DFT results

formula; system; theory; remark; μ of the departing fragment within its integration spheres at 14.71 fs [μ_B]; μ of the departing fragment within its integration spheres at 27.47 fs [μ_B]; μ of the departing fragment within its integration spheres at 46.53 fs [μ_B]; μ of the departing fragment within its integration spheres at 65.2 fs [μ_B]; μ of the departing fragment within its integration spheres at 88.45 fs [μ_B]; μ of the departing fragment within its integration spheres at 114.45 fs [μ_B]
rearranged form of amorphous HfO2 with F, then modified (O replaced by 2 F: 3.3 per nm²); recoil ejection of HfF from the surface, kick along the outward normal to the group HfF as a whole, which has 1 Hf-O and 5 Hf-F bonds to the surface and whose Hf lies 2.21 Å below the highest atom, 1.19 nm² cell at 0 K, one trajectory after a recoil of 15.31 eV, the departing fragment being the kicked atoms with any ligands that hung on them, less any that have broken away; r²SCAN molecular dynamics; "may be off, as the trajectory didn't conserve energy well; a learned potential made the glass"; 0.00; 0.00; 0.00; 0.00; 0.00; 0.00